## LiBiSn2Te4 (C2/m, #12)
derived from perturbation theory for the dielectric response (r2SCAN) results
largest principal refractive index: 6.16
⟨Z*⟩(Bi): 9.05 e

## ZrP2O6F2 (P-3m1, #164)
derived from perturbation theory for the dielectric response (r2SCAN) results
largest principal refractive index: 1.69
maximum principal value of the zirconium Born effective charge tensor: 6.15 e

## LiIn2Se3I (Cm)
derived from perturbation theory for the dielectric response (r2SCAN) results
largest principal refractive index: 2.38
⟨Z*⟩(In): 2.71 e

## TlBaSe2 (I-42m, #121)
derived from perturbation theory for the dielectric response (r2SCAN) results
largest principal refractive index: 2.98
⟨Z*⟩(Tl): 2.62 e

## RbSbTe2 (Fd-3m)
derived from perturbation theory for the dielectric response (r2SCAN) results
largest principal refractive index: 3.44
⟨Z*⟩(Sb): 5.36 e

## ScI3Cl2 (C2/c, #15)
derived from perturbation theory for the dielectric response (r2SCAN) results
largest principal refractive index: 2.23
maximum principal value of the scandium Born effective charge tensor: 5.24 e

## ZrCl3 (C2/m)
derived from perturbation theory for the dielectric response (r2SCAN) results
largest principal refractive index: 2.40
maximum principal value of the zirconium Born effective charge tensor: 4.05 e

## RbSb3Se5 (Pnma)
derived from perturbation theory for the dielectric response (r2SCAN) results
largest principal refractive index: 3.88
⟨Z*⟩(Sb): 4.80 e

## niobium oxide diiodide (NbOI2) (C2, #5)
derived from perturbation theory for the dielectric response (r2SCAN) results
largest principal refractive index: 2.95
maximum principal value of the niobium Born effective charge tensor: 8.38 e

## PdP4S5 (P4_2/mnm, #136)
derived from perturbation theory for the dielectric response (r2SCAN) results
largest principal refractive index: 2.68
⟨Z*⟩(Pd): -2.79 e

## Ba2HfTe2Se2 (Pnma, #62)
derived from perturbation theory for the dielectric response (r2SCAN) results
largest principal refractive index: 2.48
maximum principal value of the hafnium Born effective charge tensor: 2.93 e

## PbBi2Po2Te2 (R-3m)
derived from perturbation theory for the dielectric response (r2SCAN) results
largest principal refractive index: 5.99
⟨Z*⟩(Pb): 5.99 e

## PdSiSe (Pca2_1, #29)
derived from perturbation theory for the dielectric response (r2SCAN) results
largest principal refractive index: 4.71
⟨Z*⟩(Pd): -2.01 e

## zirconium tetrachloride (ZrCl4) (P2/c, #13)
derived from perturbation theory for the dielectric response (r2SCAN) results
largest principal refractive index: 1.87
maximum principal value of the zirconium Born effective charge tensor: 4.91 e

## tetragonal barium zirconium sulfide
derived from perturbation theory for the dielectric response (r2SCAN) results
largest principal refractive index: 2.90
maximum principal value of the zirconium Born effective charge tensor: 7.66 e

## ZrBr2 (C2/m)
derived from perturbation theory for the dielectric response (r2SCAN) results
largest principal refractive index: 4.57
maximum principal value of the zirconium Born effective charge tensor: 2.29 e

## CsCuZrSe3 (Cmcm)
derived from perturbation theory for the dielectric response (r2SCAN) results
largest principal refractive index: 3.25
maximum principal value of the zirconium Born effective charge tensor: 8.27 e

## TlCuTe (Pnma, #62)
derived from perturbation theory for the dielectric response (r2SCAN) results
largest principal refractive index: 4.68
⟨Z*⟩(Tl): 2.75 e

## TlScSe2 (R-3m)
derived from perturbation theory for the dielectric response (r2SCAN) results
largest principal refractive index: 3.11
maximum principal value of the scandium Born effective charge tensor: 4.43 e

## MoO3·H2O (Cmc21)
derived from perturbation theory for the dielectric response (r2SCAN) results
largest principal refractive index: 2.34
maximum principal value of the molybdenum Born effective charge tensor: 10.34 e